CdNa2GeSe4 (space group C2, monoclinic); r2SCAN+rVV10; m_h* (17° from a) 1.1 mₑ; effective mass of holes in the b direction 1.6 mₑ; m_h at 17° to the (001) plane normal 2.1 mₑ
Zr2VTe6 (space group C2/m); hybrid DFT (HSE06); calculated E_g 0.00 eV
Ga2PdEr (space group Cmcm, orthorhombic); DFT (r2SCAN); interband contribution to ε_2 at 0.5 eV 35; interband contribution to ε_2 at 0.75 eV 26; interband contribution to ε_2 at 1 eV 29; interband contribution to ε_2 at 1.25 eV 32; interband contribution to ε_2 at 1.5 eV 24; interband contribution to ε_2 at 2 eV 17
GdCsS2 (space group R-3m, rhombohedral); r2SCAN+rVV10; m_e* in the ab plane 0.50 mₑ; electron effective mass along the c axis 0.61 mₑ
PuCsSeS (space group R3m, rhombohedral); r2SCAN+rVV10; electron DOS mass m_de 14 mₑ; effective density of states at the conduction band edge at 300 K 1.3e+21 cm⁻³; CB1–CB2 separation within the CBM spin channel 0.07 eV; energy separation to the opposite-spin conduction band minimum 0.93 eV; hole effective mass m_p* 0.70 mₑ; density of states effective mass of holes 1.0 mₑ
CuCa2SrF8 (space group P-1, triclinic); DFT (r2SCAN); average electron effective mass 25.00 mₑ
MoNb5 (space group P4/mmm, tetragonal); DFT (r2SCAN); shortest Nb–Mo bond length 2.79 Å; shortest Nb–Nb bond length 2.84 Å
SrP2O6 (strontium metaphosphate) (space group P2_1, monoclinic); r2SCAN shifted to the HSE06 gap; optical absorption edge at 1 μm⁻¹ (direct transitions only) 8.20 eV; calculated absorption onset relative to the band gap 0.54 eV; optical absorption edge at 10 μm⁻¹ (direct transitions only) 9.48 eV; α_direct at λ = 589 nm 0.00 per μm; η_max of an ideal 0.5 μm thick solar cell (direct transitions only) 0.0 %
Cu3K2Ge5O14 (space group P-1, triclinic); r2SCAN+U; magnetization M 0.00 Bohr magnetons per atom
TlPuH2Cl8 (space group P-1); hybrid DFT (HSE06); calculated E_g 1.76 eV
C6H6As2Cl4N2 (space group P-1, triclinic); r2SCAN+rVV10; elastic stiffness constant C24 4.3 GPa; elastic stiffness constant C25 -0.9 GPa; elastic stiffness constant C26 -1.5 GPa; elastic stiffness constant C34 0.3 GPa; elastic stiffness constant C35 1.4 GPa; elastic stiffness constant C36 1.4 GPa
Bi2AgCa (space group P4/nmm, tetragonal); r2SCAN+rVV10; bulk modulus 49 GPa
Ag2CrO2(PO4) (space group C2/m); r2SCAN+U; Curie–Weiss θ 13 K
Y4N2Te3 (space group Pnna, orthorhombic); r2SCAN+rVV10; 5p-projected electron count per Te site in the occupied bands 4.7; centroid of the occupied Te 5p PDOS (E_VBM = 0) -1.99 eV
Zn2SbBr (space group I-42d, tetragonal); r2SCAN+rVV10; formation energy relative to the convex hull 77 meV atom⁻¹; crystal binding energy relative to isolated atoms 2.24 eV/atom; ρ 4.97 g cm⁻³; spin-orbit-corrected formation energy per atom -0.328 eV/atom
Mg2Au8Ga (space group Immm); DFT (r2SCAN); mean Bader effective charge Q_B of Mg 1.65 e; mean Bader effective charge Q_B of Au -0.51 e; mean Bader effective charge Q_B of Ga 0.81 e